Computed values

Formula, Symmetry, System, Theory, Result
orthorhombic LaCu2Al4Si, Pmm2, -, r2SCAN+rVV10, V/N 17.6 Å³ per atom
cubic Ti3GaC, Pm-3m, (110)-oriented surface, DFT (r2SCAN), specific surface energy 2.41 J m⁻²